DFT results

Ga3PAs2 [#119] | r2SCAN | ΔE_f -0.47 eV per atom
ScPb [#62] | r2SCAN+SOC | ΔE_f -0.47 eV per atom
LiSeAsTe [#8] | RPA@r2SCAN | ΔE_f -0.46 eV per atom
In2GaP3 [#115] | HSE06 | ΔE_f -0.37 eV per atom
FeTl12 [#204] | mBEEF (remark: doubtful: it includes the strain energy of another functional's geometry) | ΔE_f 0.15 eV per atom
Ta2CrS6 [P-31m] | MS0 (remark: doubtful: it includes the strain energy of another functional's geometry) | ΔE_f -0.94 eV per atom
SbGaF6 [#148] | r2SCAN | ΔE_f -2.63 eV per atom
CdMg4S2Se3 [#44] | PBEsol | ΔE_f -1.15 eV per atom
cadmium metatantalate [#136] | PBEsol | ΔE_f -2.54 eV per atom
Sn4SSe3 [P4/mmm] | PBEsol | ΔE_f -0.44 eV per atom
La4PtCu2Pd [#25] | PBEsol | ΔE_f -0.53 eV per atom
PbZn4S3Se2 [#107] | HSE06 (remark: doubtful: it includes the strain energy of another functional's geometry) | ΔE_f -0.53 eV per atom
gallium vanadate [#12] | SCAN (remark: doubtful: it includes the strain energy of another functional's geometry) | ΔE_f -2.33 eV per atom
Mn2GaS4 [#227] | r2SCAN (remark: not the ground state) | ΔE_f -0.94 eV per atom
NbWCu2Al4 [C2] | BEEF-vdW | ΔE_f -0.10 eV per atom
C7H7NO3S [P-1] | N12 (remark: doubtful: it includes the strain energy of another functional's geometry) | ΔE_f -0.16 eV per atom
CuAgIn2S3Te [#8] | PBEsol | ΔE_f -0.38 eV per atom
Cs3In3Sb2 [#166] | PET-MAD-S 1.6 (machine-learned potential) | ΔE_f -0.29 eV per atom
PbB2Se4 [I422] | WC | ΔE_f -0.28 eV per atom
Ni2Pd2Au3In2 [#2], 57% unlike-species pairs, P-1 ordering | r2SCAN | ΔE_f -0.20 eV per atom
Ta3TiC2Ge2 [#156] | optB86b-vdW (remark: doubtful: it includes the strain energy of another functional's geometry) | ΔE_f -0.64 eV per atom
2H-MoSSe [P63mc] | LDA | ΔE_f -0.68 eV per atom
MnNi7 [#166] | PBEsol | ΔE_f -0.01 eV per atom
dimanganese phosphide [#140] | MACE-MPA-0 (machine-learned potential) | ΔE_f -0.36 eV per atom